Simulation summary

With r2SCAN+rVV10, we obtain for a free-standing (001) film of 6 cation layers cut from antipolar orthorhombic (Pbca) Hf0.5Zr0.5O2 (indexed on a 10.0 × 5.2 × 5.1 Å cell, Hf and Zr in alternate planes, with 2 HF taken up on each face per 53 Å² cell) (remark: not checked against measurements) an average bond length d_avg of F at the surface (cation coordination number 1) of 1.96 angstrom, a mean net atomic charge from Bader analysis for surface fluorine bound to 1 cation of -0.74 e, an average bond length of 2-fold coordinated surface O of 1.98 angstrom, a mean Bader charge of 2-coordinate oxygen at the surface of -1.27 e, an average bond length of 3-fold coordinated surface O of 2.09 angstrom and a mean Bader charge of 3-coordinate oxygen at the surface of -1.31 e.
With r2SCAN+rVV10, we obtain for an unsupported (111) nanosheet comprising 10 cationic layers of orthorhombic Pca21-HfO₂ (spontaneous polarization along c, positive termination gains 1 F⁻ and negative termination has 1 O swapped for F, both per 45 Å²) (remark: not checked against measurements) a mean bond length of F bound to 1 cation at the polarization's positive face of 1.94 angstrom, a mean Bader charge, F with CN = 1 (cations), positive-polarization face of -0.73 e, an avg. O bond length (O CN = 2, positive polar face) of 1.98 angstrom, an average q_Bader of O bound to 2 cations (P+ face) of -1.24 e, an avg. O bond length (O CN = 3, positive polar face) of 2.15 angstrom and an average q_Bader of O bound to 3 cations (P+ face) of -1.33 e.